At the transition-state theory on r2SCAN+rVV10 level, the etch step (*O)2(*S)SiF + HCl(g) → (*O)2SiClF + *SH (HCl breaking the Si-S back bond; S in place of one of the site's O neighbours) on (101)-oriented α-cristobalite SiO2 with 4.9 single surface silanol groups per square nanometer (lateral cell size: 1.63 nm²) (remark: this method missed its lab check on barriers) shows a log10 of the rate of crossing the barrier in s⁻¹ (from the gas at 1 Torr, per free site, 25 °C) of -13.8, a log10 of the rate of crossing the barrier in s⁻¹ (from the gas at 1 Torr, per free site, 250 °C) of -6.7, a log10 of the rate of crossing the barrier in s⁻¹ (from the gas at 1 Torr, per free site, 600 °C) of -2.9, a log10 of the rate constant of crossing the barrier in s⁻¹ (from the adsorbed state, 25 °C) of -9.2, a log10 of the rate constant of crossing the barrier in s⁻¹ (from the adsorbed state, 250 °C) of -0.2 and a log10 of the rate constant of crossing the barrier in s⁻¹ (from the adsorbed state, 600 °C) of 4.5. At the transition-state theory on HSE06-D3(BJ)//r2SCAN+rVV10 level, the reaction Si3H8(g) + H* → SiH3* + Si2H6(g) (exchange with a surface group; the molecule's Si atom gives one of its own H atoms to the leaving group, and takes the surface's) at a surface Si atom on H-covered Si(110) (1.25 nm² cell) (remark: not checked against measurements) shows a log10 of the rate of crossing the barrier in s⁻¹ (from the gas at 1 Torr, per free site, 400 °C) of -8.7, a log10 of the rate of crossing the barrier in s⁻¹ (from the gas at 1 Torr, per free site, 600 °C) of -6.4, a log10 of the rate of crossing the barrier in s⁻¹ (from the gas at 1 Torr, per free site, 800 °C) of -4.9, a log10 of the rate of crossing the barrier in s⁻¹ (from the gas at 1 Torr, per free site, 1000 °C) of -3.8, a log10 of the rate constant of crossing the barrier in s⁻¹ (from the adsorbed state, 400 °C) of -0.8 and a log10 of the rate constant of crossing the barrier in s⁻¹ (from the adsorbed state, 600 °C) of 2.2. At the transition-state theory on HSE06-D3(BJ)//r2SCAN+rVV10 level, the etch step (*Ge)2(*GeH)SiH + H2O(g) → (*Ge)2SiH(OH) + *GeH2 (H2O breaking the Si-Ge dimer bond) on Si0.5Ge0.5(100)-(2×1), with one H on each dimer atom (at a site where one Si atom starts bonded to H at 1.49, Ge at 2.38, Ge at 2.39, Ge at 2.44 Å, 1.22 nm² cell) (remark: r2SCAN+rVV10 missed its lab check on barriers; one random arrangement of the alloy) shows a log10 of the rate of crossing the barrier in s⁻¹ (from the gas at 1 Torr, per free site, 25 °C) of -15.0, a log10 of the rate of crossing the barrier in s⁻¹ (from the gas at 1 Torr, per free site, 250 °C) of -7.4, a log10 of the rate of crossing the barrier in s⁻¹ (from the gas at 1 Torr, per free site, 600 °C) of -3.2 and a log10 of the rate constant of crossing the barrier in s⁻¹ (from the adsorbed state, 25 °C) of -7.9. According to transition-state theory on RPBE//r2SCAN+rVV10, the reaction SiH4(g) → SiH3* + H* (dissociative adsorption) at the two atoms of one dimer (bare Ge and bare Ge) on clean Ge(001)-2×1, strained by −1.5% in its plane (2.48 nm² cell) (remark: r2SCAN+rVV10 missed its lab check on barriers) has a log10 of the rate of crossing the barrier in s⁻¹ (from the gas at 1 Torr, per free site, 300 °C) of -4.1, a log10 of the rate of crossing the barrier in s⁻¹ (from the gas at 1 Torr, per free site, 400 °C) of -3.0 and a log10 of the rate of crossing the barrier in s⁻¹ (from the gas at 1 Torr, per free site, 500 °C) of -2.1.